Relaxed structures from a DFT study of the aqueous cleavage of the Ge-O bond of Ge(GeH3)2(OH)-OGeH3 (a cluster model of germanium's native oxide) by HF with H3O⁺; 3 further explicit waters, its parts already together

They can include metastable forms and fragments. Learned potentials proposed many of the starting structures.

The reactants' complex (1 F, 4 Ge, 20 H and 6 O atoms, charge +1, singlet), relaxed in B3LYP-D4 in a continuum of water:
31
pbc="F F F"
O -1.326 1.603 -0.637
Ge -0.588 1.378 1.078
Ge -2.23 0.027 2.289
Ge 0.122 3.615 1.781
O 0.842 0.301 0.736
Ge 2.461 0.784 0.009
F -1.604 -0.255 -2.079
O 0.889 -0.99 -3.05
O 1.785 -2.944 -1.405
O 0.38 -2.206 0.593
O -1.944 -2.429 -0.479
H -0.938 2.346 -1.13
H -3.364 -0.362 1.326
H -2.784 0.882 3.44
H -1.533 -1.225 2.842
H 1 3.478 3.034
H 0.908 4.274 0.636
H -1.146 4.424 2.098
H 3.243 -0.531 -0.03
H 3.065 1.827 0.96
H 2.178 1.363 -1.385
H 0.007 -0.72 -2.718
H 1.524 -2.235 -2.053
H 1.441 -0.198 -2.95
H -1.475 0.589 -1.429
H 2.737 -2.829 -1.261
H -0.576 -2.307 0.235
H 0.556 -1.195 0.682
H 0.995 -2.537 -0.169
H -1.938 -1.658 -1.09
H -2.686 -2.269 0.125

The products' complex (1 F, 4 Ge, 20 H and 6 O atoms, charge +1, singlet), relaxed in B3LYP-D4 in a continuum of water:
31
pbc="F F F"
O -0.295 1.529 1.193
Ge 1.089 1.512 0.021
Ge 0.325 1.709 -2.302
Ge 2.86 0.128 0.991
O -0.152 -1.405 -0.396
Ge 0.881 -2.294 -1.698
F 1.748 3.2 0.305
O -2.525 -0.689 -0.961
O -0.155 -0.101 3.335
O -0.171 -2.374 1.933
O -2.651 1.936 -0.196
H -1.161 1.712 0.758
H -0.374 0.431 -2.78
H 1.555 2.003 -3.177
H -0.654 2.898 -2.355
H 4.146 0.368 0.181
H 3.061 0.596 2.444
H 2.484 -1.358 0.957
H 1.972 -1.281 -2.037
H 1.37 -3.538 -0.959
H -0.117 -2.557 -2.825
H -2.623 0.27 -0.739
H 0.712 0.069 3.736
H -2.701 -0.755 -1.912
H -0.173 -1.827 0.556
H -0.217 0.536 2.576
H -0.995 -2.849 2.123
H -1.108 -1.116 -0.658
H -0.172 -1.573 2.531
H -3.453 2.233 0.262
H -2.505 2.583 -0.907

An intermediate (1 F, 4 Ge, 20 H and 6 O atoms, charge +1, singlet), relaxed in B3LYP-D4 in a continuum of water:
31
pbc="F F F"
O 0.06 -0.314 0.888
Ge -0.284 1.103 -0.236
Ge 1.827 2.228 -0.706
Ge -2.611 1.838 -0.143
O -0.068 2.352 1.83
Ge -0.225 1.567 3.492
F -0.406 0.007 -1.809
O -1.792 -2.322 -1.408
O 1.706 -2.084 0.038
O 0.079 -3.994 -0.406
O 2.008 -1.135 -2.337
H -0.752 -0.753 1.191
H 1.622 3.737 -0.505
H 2.865 1.691 0.293
H 2.271 1.939 -2.15
H -3.246 1.211 1.109
H -2.624 3.371 -0.035
H -3.347 1.379 -1.413
H 1.084 0.796 3.678
H -0.386 2.733 4.478
H -1.459 0.656 3.45
H 1.151 -0.653 -2.326
H -1.322 -1.484 -1.609
H 1.074 -1.374 0.431
H -2.24 -2.568 -2.231
H -0.458 3.24 1.801
H 1.107 -2.912 -0.127
H 0.391 -4.615 -1.083
H -0.648 -3.467 -0.837
H 2.683 -0.444 -2.427
H 1.941 -1.728 -0.892

An intermediate (1 F, 4 Ge, 20 H and 6 O atoms, charge +1, singlet), relaxed in B3LYP-D4 in a continuum of water:
31
pbc="F F F"
O -1.771 -1.425 -0.686
Ge 0.414 -0.555 -1.307
Ge -0.845 1.489 -1.783
Ge 0.722 -2.651 -2.534
O 0.764 -0.741 0.529
Ge 0.789 -2.263 1.616
F 2.141 0.142 -1.616
O -1.429 2.365 1.781
O 1.122 1.4 1.674
O -2.567 -0.188 1.59
O 2.79 2.383 -0.213
H -2.075 -0.984 0.153
H -1.208 1.437 -3.277
H 0.06 2.699 -1.501
H -2.118 1.544 -0.931
H -0.409 -3.635 -2.205
H 2.091 -3.228 -2.14
H 0.706 -2.282 -4.027
H -0.356 -2.057 2.609
H 2.179 -2.228 2.255
H 0.572 -3.405 0.625
H 0.245 1.856 1.701
H -1.671 2.888 2.563
H -1.708 2.899 1.02
H 0.917 0.205 1.053
H 1.698 1.903 1.039
H 2.463 3.16 -0.692
H -2.198 -0.69 2.333
H -2.173 0.71 1.674
H -1.756 -2.375 -0.491
H 2.611 1.625 -0.812

An intermediate (1 F, 4 Ge, 20 H and 6 O atoms, charge +1, singlet), relaxed in B3LYP-D4 in a continuum of water:
31
pbc="F F F"
O 0.121 1.2 -2.131
Ge -1.043 -0.345 -0.83
Ge -1.947 1.586 0.369
Ge -1.778 -1.419 -2.902
O 0.557 -0.903 -0.179
Ge 1.983 -1.567 -1.107
F -2.024 -1.635 0.294
O 1.969 2.369 -0.586
O 1.329 2.168 2.073
O -1.518 -1.531 2.728
O 0.745 -0.562 2.394
H 0.592 0.805 -2.881
H -1.935 1.287 1.877
H -1.133 2.851 0.063
H -3.401 1.773 -0.104
H -3.268 -1.086 -3.091
H -0.966 -0.899 -4.099
H -1.599 -2.939 -2.75
H 2.514 -2.708 -0.228
H 2.997 -0.422 -1.25
H 1.451 -2.049 -2.464
H 0.821 1.647 -1.573
H 0.77 -0.716 1.395
H 1.748 2.28 0.376
H 2.781 1.85 -0.702
H 2.072 2.423 2.639
H 1.149 1.228 2.294
H -2.111 -0.888 3.158
H -1.801 -1.6 1.743
H 1.464 -1.091 2.776
H -0.54 -1.108 2.694

The reactants' complex (1 F, 4 Ge, 20 H and 6 O atoms, charge +1, singlet), relaxed in B3LYP-D4 in a continuum of water:
31
pbc="F F F"
O -0.892 -0.937 0.504
Ge -0.894 0.671 -0.378
Ge 1.23 1.208 -1.484
Ge -3.113 1.226 -1.257
O -0.723 1.676 1.254
Ge -1.977 1.813 2.655
F -1.074 -1.208 -2.301
O 1.516 -1.312 1.643
O 1.65 1.372 2.125
O 2.535 -2.693 -0.511
O 0.993 -2.367 -2.655
H -1.103 -1.652 -0.119
H 1.595 2.653 -1.101
H 2.32 0.236 -1.015
H 1.019 1.099 -3.002
H -4.074 0.081 -0.905
H -3.583 2.546 -0.625
H -2.982 1.377 -2.78
H -1.341 1.02 3.797
H -2.08 3.317 2.905
H -3.225 1.177 2.045
H -0.183 -1.72 -2.446
H 1.461 -1.856 2.445
H 1.739 0.394 1.987
H 0.587 -1.25 1.292
H 0.25 1.629 1.607
H 2.318 1.78 1.552
H 2.226 -2.196 0.287
H 3.42 -2.344 -0.698
H 1.553 -2.475 -1.829
H 0.833 -3.264 -2.99
